Computed values

| compound | system | theory | remark | log10(r_net / s⁻¹) per site at 250 °C, competing reactions neglected | log10(r_net / s⁻¹) per site at 400 °C, competing reactions neglected | log10(r_net / s⁻¹) per site at 550 °C, competing reactions neglected |
|---|---|---|---|---|---|---|
| α-cristobalite SiO2(101) surface with a single-silanol density of 4.9 nm⁻² | reaction O-[C3H9Si]* + MoO2Cl2 → O-MoOCl2(O[C3H9Si])* at a full inhibitor layer of (dimethylamino)trimethylsilane (bound by SiMe3(NMe2) + H* → SiC3H9* + C2H7N; 2.5 per nm²), cell footprint 1.63 nm², gas pressure set to 10 Pa | transition-state theory on r2SCAN+rVV10 | not checked against measurements; the product can fall back, so it assumes a further step that takes 1 s; with estimated vibrations | -16.2 | -13.0 | -12.0 |